With hybrid DFT (HSE06), we obtain for tetragonal Pt₅Au in P4/mmm, #123 (biaxial ε∥ = +2.4%, (001) plane) a density of states within about 0.2 eV of the Fermi energy of 0.817 states/eV per atom and a ⟨σ∥⟩ (tension positive) of -1.255 GPa.
With TM, we obtain for tetragonal Zr₄ZnGa in I422, #97 a density of states within about 0.2 eV of the Fermi energy of 0.890 states/eV per atom.
With r2SCAN+SOC, we obtain for orthorhombic Sr₂Au₂ZnSi₅ in Amm2, #38 (uniaxially strained by +1% along [100]) a density of states within about 0.2 eV of the Fermi energy of 0.343 states/eV per atom, a strain energy per atom of 0.406 meV/atom and a uniaxial stress (tension positive) of 0.749 GPa.
Calculations on tetragonal Sc₂CrAuC in P4/mmm, #123 (at 4 GPa) with r2SCAN+rVV10 yield a density of states within about 0.2 eV of the Fermi energy of 0.392 states/eV per atom and a DOS spin polarization near EF of 28.34 %.